GaBa3Sb3 (Pnma) by r2SCAN+rVV10 -> pressure derivative of the band gap -35.8 meV/GPa, calculated V(dE_g/dV) 1.23 eV, calculated V(∂E_g^dir/∂V) 1.23 eV, B 34.3 GPa
Pb3TiO5 (P21) by r²SCAN -> pressure derivative of the band gap -30.4 meV/GPa, calculated V(dE_g/dV) 0.75 eV, calculated V(∂E_g^dir/∂V) 0.08 eV, B 24.7 GPa